| crystal | space group | case | theory | remark | result |
|---|---|---|---|---|---|
| Al/Mo co-substituted Hf0.5Zr0.5O2 (monoclinic, P21/c) with cation fractions of 12.5% and 6.25%, respectively | - | stress-free, one quasi-random Hf13Zr13Al4Mo2O64 cell | DFT (LDA) | not checked against measurements | calculated band gap E_g (counting any defect levels) 1.9 eV |
| stack of MoS2, MoS2 and WS2 (bottom to top) in AbA BcB AbA stacking | - | sites lettered from the bottom, anions in capitals, strained to a common lattice | rev-vdW-DF2 | not checked against measurements; this method probably binds layers somewhat too strongly | interlayer binding energy E_b per interface 22.63 meV Å⁻² |
| clean NiSi(010) surface (indexed in Pnma with b as the shortest axis) | - | Ta atom (bonded to 5 N) of intact adsorbed Ta(NMe2)5, coverage 0.44 per nm² | r2SCAN ΔSCF on r2SCAN+rVV10 geometries | not checked against measurements; the thin slab distorts; the surface is metastable, as it has a lower form; at best metastable, as a reacted form is lower; less sure for a transition metal in a compound | core-level Ta 4f7/2 binding-energy shift (relative to Ta bonded to 5 N in gaseous Ta(NMe2)5, after adding the adsorbate-free surface's work function) 0.50 eV; initial-state part of the Ta 4f7/2 shift (relative to Ta bonded to 5 N in gaseous Ta(NMe2)5, after adding the adsorbate-free surface's work function) 2.91 eV; final-state (screening) part of the Ta 4f7/2 shift (relative to Ta bonded to 5 N in gaseous Ta(NMe2)5, after adding the adsorbate-free surface's work function) -2.41 eV |
| gaseous Ir(SiH3)(CO)2 | - | name: dicarbonyl(silyl)iridium | binary-encounter-Bethe (BEB) theory on G0W0 levels//ωB97X-D3(BJ) | not checked against measurements | maximum total electron-impact ionization cross section 17.8 Å²; electron energy at the peak of the ionisation cross section 74 eV |
| θ-Al2O3 | - | nitrogen-fluorine pair (NO–FO), charge -1, spin 1/2, on the O site with 3 Al at a mean 1.83 Å and the O site with 4 Al at a mean 1.93 Å, about C1 symmetry, nucleus: Al with 6 O at 1.78 to 2.04 Å, 3.23 Å from the atom with the most spin | DFT-HSE06 | this charge is never the stable one; the isotropic part lacks core polarization | ²⁷Al principal hyperfine constant A_ii (smallest in magnitude) 77.9 MHz; principal ²⁷Al hyperfine coupling of second-largest magnitude 77.9 MHz; ²⁷Al principal hyperfine constant A_ii (largest in magnitude) 86.3 MHz |
| the gas-phase dissociative ionization e⁻ + AsMe2(tBu) → AsMe2⁺ + tBu + 2 e⁻ | - | - | ωB97M-V//ωB97X-D3(BJ) | not checked against measurements | thermochemical threshold E_th(0 K) 10.20 eV |
| Al_Zr near the a-ZrO2/a-Al2O3 interface | - | 0.7 Å into the amorphous ZrO2 from interface 1, at a site bonded to 7 O | DFT-HSE06 | one site in one model; a metastable level; includes a wider rearrangement of the stack; not converged with the cell's size; this method missed its lab check | defect level (0/-1) above E_V of a-ZrO2 0.64 eV; E_c − E(0/-1), amorphous ZrO2 4.42 eV; defect level (0/-1) above E_V of a-Al2O3 0.69 eV; E_c − E(0/-1), amorphous Al2O3 4.75 eV |
| an extra Mo atom in amorphous WO3 | - | charge +6, mean over cells | DD-PBE0 on r2SCAN geometries | not checked against measurements; a learned potential made the glass; a saddle is unconfirmed; a lower path may be missing; the glass settles at the lowest site, which raises the barrier | migration energy barrier to a distance of 10 Å, referenced to the lowest site 3.20 eV |
| amorphous In-Ga-Zn oxide (In:Ga:Zn = 3:2:1) | - | O atom (bonded to 1 In and 2 Ga; 3.05 Å from the defect) at an O vacancy (charge +2; the missing O was bonded to 2 In, 1 Ga and 1 Zn; nearest metals In at 2.5 Å, Zn at 2.5 Å, In at 2.6 Å, Ga at 3.1 Å and Ga at 3.1 Å) | HSE06 on r2SCAN geometries | such values missed their lab check; a learned potential made the glass | ¹⁷O quadrupolar coupling constant C_Q 5.44 MHz |
| MoC | P-6m2 | dissolved Cd, rich limits set by the pure elements or spontaneous vacancies, ignoring other compounds | PBEsol on r2SCAN geometries | not checked against measurements | equilibrium E_a for interstitial diffusion from the ground-state site, Mo-rich 8.37 eV; equilibrium E_a for interstitial diffusion from the ground-state site, C-rich 8.82 eV |
| pristine AlAs(110) | - | reaction GeH4(g) → GeH3* + H* (dissociative adsorption; GeH3 goes to the Al atom and H to the As atom) at two bonded surface atoms (bare Al and bare As), 1.36 nm² cell | RPBE//r2SCAN+rVV10 | r2SCAN+rVV10 missed its lab check on barriers | forward barrier from the adsorbed state 1.06 eV; transition-state energy relative to the separated reactants 1.08 eV; reverse barrier height 0.59 eV |
| parallel bilayer of GaSe-type AlSe midway between AbbA BccB and AbbA CaaC stacking | - | sites lettered from the bottom, anions in capitals | DFT (LDA) | not checked against measurements | relative energy with respect to AbbA BccB stacking 12.21 meV per unit cell; vertical separation between the closest atomic planes of neighboring layers 3.298 Å |
| amorphous Ga-Zn-O with Ga:Zn = 1:2 | - | metal atom (of those within 4 Å) whose 1s level changes most at an O vacancy (charge +2) | r2SCAN ΔSCF | not checked against measurements; a learned potential made the glass; without the cell's charged background, about 0.2 eV higher per unit of positive charge; most sites include a lasting rearrangement of the glass | Zn 2p BE shift vs. the defect-free film's Zn mean (average of 25 Zn sites) 0.51 eV; ΔE_B(Zn 2p) relative to the Zn average in the defect-free film (minimum of 25 Zn sites) -1.01 eV; Zn 2p core-level binding energy shift relative to the Zn average in the defect-free film (maximum over 25 sites where the atom is Zn) 1.09 eV; avg. ΔBE(Zn 2p) (14 sites bonded to 3 O, vs. mean Zn BE of the defect-free film) 0.73 eV; avg. ΔBE(Zn 2p) (11 sites bonded to 4 O, vs. mean Zn BE of the defect-free film) 0.23 eV |
| O interstitial near the o-Hf0.5Zr0.5O2(100)/a-SiO2 interface | - | 0.2 Å into the orthorhombic Hf0.5Zr0.5O2 from interface 1, bonded to 1 Hf + 2 Zr at charge +1, bonded to 1 Hf + 2 Zr at charge -2 | DFT-HSE06 | one site in one model; the defect moves or rebonds away from this site | integrated spin density in charge state 0 0.00 μ_B; d_min of the O atom (bond to Hf, q = 0) 2.121 Å; IAO charge on the oxygen atom (q = 0) -0.82 e |
| an extra Mg atom in amorphous Ru50Zr50 | - | relaxed from the largest voids, mean over sites | DFT-r2SCAN | a learned potential made the glass | Q_B(Mg), relaxed site 1.47 e; volume of the Bader basin of Mg at its resting site 6.0 Å³; magnetic moment of Mg at rest (not at a saddle point) 0 μ_B; first-neighbour distance of the Mg atom at its local energy minimum 2.64 Å |
| a Ga vacancy near the interface of Si3N4 on the polar faces of Al0.25Ga0.75N | - | 5.8 Å into the Al0.25Ga0.75N from interface 1, the metal face, (0001), of Al0.25Ga0.75N against Si3N4, at a site bonded to 4 N | DFT-HSE06 | one site in one model; a metastable level; the defect moves or rebonds away from this site; this method missed its lab check | E_t − E_v (+3/+2), Al0.25Ga0.75N 1.12 eV; depth of the (+3/+2) level below the Al0.25Ga0.75N conduction band minimum 2.60 eV; defect level (+3/+2) above E_V of a-Si3N4 0.29 eV; E_c − E(+3/+2), amorphous Si3N4 4.15 eV; E_t − E_v (+2/+1), Al0.25Ga0.75N 1.01 eV; depth of the (+2/+1) level below the Al0.25Ga0.75N conduction band minimum 2.71 eV |
| an extra F atom in amorphous Ta50Si20N30 | - | mean over cells, without zero-point energy | RPBE on rescaled r2SCAN geometries | not checked against measurements; a most stable site has a host atom moved to another place, and a lower one may have been missed; the glass itself settled at a site, which makes this unsure; a learned potential made the glass | energy change per atom on dissolving from F2 gas into the most stable site -2.77 eV |
| amorphous In-Ga-O with In:Ga = 3:1 | - | O atom (neighbours Ga at 1.97 Å (which has 5 O), In at 2.24 Å (4 O), In at 2.24 Å (6 O), In at 2.28 Å (5 O); 2.61 Å from the defect) at an O vacancy (charge 0; the missing O was bonded to 3 In and 1 Ga; nearest metals In at 1.7 Å, In at 2.0 Å, Ga at 2.4 Å, In at 2.7 Å and In at 3.6 Å) | DFT-r2SCAN | such values missed their lab check; a learned potential made the glass | ¹⁷O quadrupolar coupling constant C_Q -1.32 MHz; electric field gradient asymmetry parameter 0.88 |
| (0001)-oriented beta-Si3N4 with surface concentrations of 6.0 NH2/nm2 and 6.0 NH/nm2 | - | reaction Ta-N-H* + Si2Cl6 → Ta-N-Si(SiCl3)Cl2* + HCl (next cycle's ligand exchange; following N-H* + TaCl5 → N-TaCl4* + HCl and then N-TaCl4* + NH3 → N-TaCl3(NH2)* + HCl and then N-TaCl3(NH2)* + NH3 → N-TaCl2(NH2)2* + HCl and then N-TaCl2(NH2)2* + NH3 → N-TaCl(NH2)3* + HCl and then N-TaCl(NH2)3* + NH3 → N-Ta(NH2)4* + HCl; the grafted Ta is bonded to one NH of the surface; SiCl3 = trichlorosilyl), 1.50 nm² cell | r2SCAN+rVV10 | not checked against measurements | initial-state adsorption energy ΔE_ads (negative if energetically favourable) -1.58 eV |
| reaction Rh(C2H4)2(Cp)* → Rh(C2H4)(Cp)* + C2H4* on Rh(100) | - | - | harmonic transition-state theory on r2SCAN+rVV10//rev-vdW-DF2 | the same calculation in rev-vdW-DF2 missed its lab check on barriers; an adsorbate's ring lies on the surface, and has nearly left its metal; an earlier saddle may be higher | log10(k_f/s⁻¹) at 200 °C 13.0; log10(k_f/s⁻¹) at 300 °C 13.0; log10(k_f/s⁻¹) at 400 °C 12.9 |
| amorphous InGaZnO_x (In/Ga/Zn molar ratio 1/1/2) | - | In atom (neighbours O at 2.08, 2.12, 2.16 and 2.19 Å; nearest metal Zn at 3.30 Å; 2.06 Å from the defect) at an O vacancy with one H 4.3 Å away (charge 0; as H on metal; the missing O was bonded to 2 In and 2 Zn; the metals nearest to the vacant site are Zn at 1.9 Å, In at 2.1 Å, Zn at 2.2 Å, Zn at 2.6 Å and Zn at 3.2 Å) | LAK on r2SCAN geometries | a learned potential made the glass; it may ionize in a larger cell; this form is never the stable one in HSE06 | s-projected atomic spin population (PAW sphere) 0.042 electrons; p spin population ρ_p inside the atom's PAW sphere 0.022 electrons; d contribution to the atomic spin moment inside the PAW sphere 0.005 electrons |
| lone zirconium atom on a free-standing one-layer 1H-WS2 membrane with a top-side S vacancy dimer | - | at the transition state for passing through | r2SCAN+rVV10 | - | sheet distortion energy (E_dist) 6.41 eV |
| a vacancy of O at the 180° domain wall on (010) in polar orthorhombic (Pca21) HfO2 | - | with the tetragonal pattern reversed and the polar layers in register, which is locally Pbca, at +1% biaxial strain across the polar axis, charge +2, defect at (0.25, 0.75, 0.25) of the non-polar parent's cell, 3-fold O site, one defect per 53 Å² of wall, wall moving with oxygen crossing the cation plane | r2SCAN+rVV10 | not checked against measurements; uncorrected for its images' field, which can attract the wall | energy barrier for the domain wall to step through the defect in the easier direction 1.006 eV; activation energy for the domain wall to step through the defect (harder direction) 1.085 eV; overall energy barrier for the domain wall to pass the defect, easier direction 1.170 eV; overall migration barrier of the domain wall past the defect in the harder direction 1.170 eV |
| metal-insulator-metal stack (amorphous SiO2, Ru(0001) electrodes, O excess of 1.1 atoms/nm²) | - | Si atom (bonded to 3 O at 1.65 to 1.67 Å and 1 N at 1.65 Å; bonded to the added N; 5.4 Å into the amorphous SiO2 from the electrode's outer plane) at N on O's site (4.4 Å into the amorphous SiO2 from the electrode's outer plane) in a stack | PBEsol ΔSCF on r2SCAN geometries | atoms' shifts narrowly missed their lab check; one small model of the interface; the frozen core made Si's shifts 12% too large in test molecules | XPS binding-energy shift of Si 2p from the same atom's defect-free value -2.60 eV; contribution of initial-state effects to the silicon 2p XPS shift compared with the same atom without the defect -1.57 eV; ΔE_B^final(Si 2p), screening term only, vs. the same atom without the defect -1.03 eV |
| α-cristobalite SiO2(101) with 4.9 single silanols per nm² | - | C atom (in C4H12N2P; bonded to 3 H and N; one of 4 alike) of the adsorbed product of the step O-H* + P(NMe2)3 → O-P(NMe2)2* + HNMe2, coverage 0.61 per nm² | HSE06 ΔSCF on r2SCAN+rVV10 geometries | not checked against measurements; the product may have lower forms | core-level C 1s binding-energy shift (relative to C bonded to 3 H and N in gaseous P(NMe2)3) 0.55 eV |
| wurtzite AlN | P63mc | Os on Al's site, net spin 3 μB at charge -2 and 2 μB at charge -3 | DD-r2SCAN | such values missed their lab check | ΔE_rel at q = -2, initial geometry q = -3 0.97 eV; Huang–Rhys factor on the q = -2 potential energy surface, starting from the q = -3 structure 41; effective phonon energy ħΩ in charge state -2, along the -2/-3 configuration coordinate 20 meV; ΔE_rel at q = -3, initial geometry q = -2 1.01 eV; Huang–Rhys factor on the q = -3 potential energy surface, starting from the q = -2 structure 36; effective phonon energy ħΩ in charge state -3, along the -2/-3 configuration coordinate 24 meV |
| C_3≡C• near the diamond(111) interface with SiO2 | - | 0.7 Å into the diamond from interface 1, total charge 0, reaction: C• + H2O → C-OH + H | RPBE + transition-state theory with a kT/h prefactor | one path at one site in one model; an end point may not be fully relaxed; not checked against measurements | log10(k_forward [s⁻¹]), ZPE included, at 125 °C -26.8; log10(k_forward [s⁻¹]), ZPE included, at 400 °C -10.4; log10 of the ZPE-corrected reverse rate constant in s⁻¹ at 125 °C 5.5; log10 of the ZPE-corrected reverse rate constant in s⁻¹ at 400 °C 8.7 |
| interstitial H in amorphous In-Ga-Sn oxide (In:Ga:Sn = 4:1:1) | - | mean over sites | HSE06 (relaxed in HSE06) + transition-state theory with r2SCAN prefactors | a learned potential made the glass; not checked against measurements | log10(rate/s⁻¹) at T = 100 °C, Grotthuss-type proton hop from O to O with the lowest barrier, charge +1 3.3; log10(rate/s⁻¹) at T = 250 °C, Grotthuss-type proton hop from O to O with the lowest barrier, charge +1 6.1; log10(rate/s⁻¹) at T = 400 °C, Grotthuss-type proton hop from O to O with the lowest barrier, charge +1 7.7 |
| aqueous [CuI2(H2O)2]⁻ ion | - | tetrahedral, singlet | B3LYP-D4/C-PCM with 12 explicit outer waters | - | average copper–iodine bond length 2.649 Å; d_avg(Cu–OH₂) 2.220 Å; number of H-bonds donated to outer-shell waters 4; H-bond count with outer waters (solute as acceptor) 7 |
| vitreous Ga2O3 | - | one Ar atom, at one cell's lowest site, centred 1.28 Å from the nearest atom of the undisturbed glass, closest contact Ar to O 2.69 Å | rev-vdW-DF2 on r2SCAN+rVV10 geometries | not checked against measurements; a learned potential made the glass; bonds of the glass change | E_sol (vs. free gas, < 0 if bound) 0.77 eV |
| an O vacancy with added 2 H near the interface of Al2SiO5 on GaN(0001) | - | 0.8 Å into the amorphous Al2SiO5 from interface 1, the Ga face, (0001), of GaN against Al2SiO5 | DFT-HSE06 | one site in one model; the passivant doesn't stay bonded at the defect; its depth differs with its charge; this method missed its lab check | isotropic Ga-69 hyperfine coupling constant of the atom with the largest spin density, charge state +3 2558.1 MHz |
| silicon-doped c-BN (F-43m) (Si on 6.25% of N sites, 5.3×10²¹ Si atoms per cm³) | - | periodic array of neutral dopants, at the undoped r2SCAN lattice, site symmetry -43m, no spin-orbit coupling | DFT-r2SCAN | not checked against measurements; another form is close in energy, and other methods may prefer it; its carriers are neither clearly free nor bound; the valence band edge is ill-defined | calculated average majority-spin in-gap impurity band energy relative to the VBM 1.29 eV; calculated lower edge of the spin-up (majority) impurity band in the bandgap relative to E_V 0.87 eV; calculated top of the spin-up (majority) in-gap impurity band, referenced to the valence band top 1.85 eV; degree of filling of the spin-majority impurity band in the forbidden gap 100 %; degree of localisation on Si of the majority-spin impurity band in the gap 26 %; total projected weight on Si's neighbors of the in-gap impurity states in the majority spin channel 32 % |